Computed values

formula & symmetry & system & functional & remark & result \\
\hline
tetragonal VFeN$_{2}$ & #115 & -1% uniaxial strain along [100] & r2SCAN meta-GGA & - & DOS near E$_{F}$ (about ±0.2 eV) 0.704 states/eV per atom; mean magnitude of the group velocity on the Fermi surface 2.436 10⁵ m/s; DOS spin polarization near E$_{F}$ -30.91 %; maximum atom-resolved spin moment 2.448 Bohr magnetons \\
tetragonal Ba$_{2}$TiSnO$_{6}$ & #123 & at 5 GPa & r2SCAN meta-GGA & - & computed minimum direct band gap 2.527 eV \\
Bi2O2Se & I4/mmm & - & HSE06@PBE & - & computed band gap E$_{g}$ 1.22 eV \\
monoclinic Ge$_{2}$SiN$_{4}$ & #9 & -3% biaxial strain in the (010) plane & PBE0@PBE & - & computed minimum direct band gap 5.012 eV \\
rhombohedral Zn$_{2}$SeTe & #160 & +2% uniaxial strain along [0001] & Stillinger-Weber (force field) & - & energy difference ΔE with respect to the unstrained lattice 2.986 meV/atom; stress along the uniaxial loading direction (positive for tension) 1.869 GPa \\
rhombohedral MgCuPBr & #160 & - & DFT-LDA & - & atomic volume 19.5 Å³/atom \\
rhombohedral Si$_{3}$Ge$_{3}$N$_{8}$ & #146 & - & HSE06 hybrid DFT & - & computed minimum direct band gap 4.606 eV \\
delta-TiH$_{2}$ & - & - & PW91 & - & mean magnitude of the group velocity on the Fermi surface 1.907 10⁵ m/s \\
GeInSbTe$_{4}$ & - & 2D slab & DFT (PBEsol) & - & DOS near E$_{F}$ (about ±0.2 eV) 0.396 states/eV per atom \\
tetragonal BaCuZrO$_{4}$ & #107 & at 4 GPa & DFT (PBE) & - & atomic volume 13.4 Å³/atom \\
MnAlO3 & P-1 & - & DFT (PBE) & - & d$_{max}$ from Mn to its first coordination shell 2.190 Å \\
tetragonal IrRuCo$_{2}$ & #123 & - & SCAN & doubtful: it includes the strain energy of another functional's geometry & heat of formation 0.14 eV/atom \\
monoclinic In$_{2}$GaAl$_{3}$N$_{6}$ & #8 & +3% shear strain between [100] and [010] & PET-OMat-S (machine-learned potential) & - & energy difference ΔE with respect to the unstrained lattice 2.903 meV/atom; shear component of the stress tensor 2.489 GPa \\
Al2PAs & P3m1 & - & B3LYP & - & computed minimum direct band gap 3.220 eV \\
TaTiO4 & P-421m & - & PET-OMat-S (machine-learned potential) & - & isotropic shear modulus μ (Hill approximation) 90.24 GPa; E$_{VRH}$ 236.2 GPa; elastic stiffness coefficient c$_{11}$ 264.6 GPa; elastic stiffness coefficient c$_{12}$ 199.0 GPa; elastic stiffness coefficient c$_{13}$ 141.8 GPa; elastic stiffness coefficient c$_{33}$ 356.6 GPa \\
Pu2C3-type La$_{2}$C$_{3}$ & - & -1.5% uniaxial strain along [111], other dimensions held & DFT (PBE) & doubtful: the cells may differ in a second way, such as a distortion that only some of them made, so their differences needn't come from the stated change & DOS near E$_{F}$ (about ±0.4 eV) 0.620 states/eV per atom; energy difference ΔE with respect to the unstrained lattice 0.196 meV/atom; stress along the uniaxial loading direction (positive for tension) -1.734 GPa \\